First-principles data

When MnAl₂O₄ spinel (temperature: 100) is calculated with r2SCAN+U, the 4-phonon to total scattering rate ratio τ_4ph⁻¹/τ_tot⁻¹ for heat-carrying modes (phonon BTE, r2SCAN+U, 100 K) is 0.40 % and the thermal-conductivity-weighted median phonon mean free path Λ_50 at 100 K (Boltzmann transport, r2SCAN with Hubbard U) is 1077.1 nm.
We ran AMSET without the carriers' screening of phonons (r2SCAN's bands fitted to HSE06's, with spin-orbit coupling) on PbSc₂Te₄ in C2/m and found that its n-type carrier mobility at room temperature computed with AMSET is 76 cm2/V·s, its AMSET-calculated power factor (PF) at room temperature, maximised over electron concentration is 11.5 μW/(cm K²), its thermoelectric power from AMSET for 10¹⁹ electrons/cm³ at room temperature is -256 uV/K, its ZT at optimal n-type doping (T = 300 K, assumed κ_L) is 0.23, its AMSET-calculated n-type mobility at room temperature along the axis with the second-highest mobility is 61 cm2/V·s and its inverse electron lifetime due to polar phonons in the impurity-free crystal at room temperature is 71.6 per ps.
We ran r2SCAN+rVV10 on BaBi₂O(BO₃)₂ in P6₃/m and found that its V/N is 13.7 Å3/atom.
When L12 Ni₃Ge in Pm3̄m is calculated with r2SCAN, harmonic, the lowest Γ-point optical phonon frequency (r2SCAN, negative if imaginary) is 170 1/cm, the ω_max(Γ) (r2SCAN, no LO-TO splitting) is 297 1/cm, the ω_min at cell-doubling q-points (r2SCAN, negative if imaginary) is 92 1/cm, the largest imaginary phonon frequency (r2SCAN, given as negative, 0 if none) is 0 1/cm, the ω_max (r2SCAN) is 311 1/cm and the ⟨ω_ph⟩ (r2SCAN) is 194 1/cm.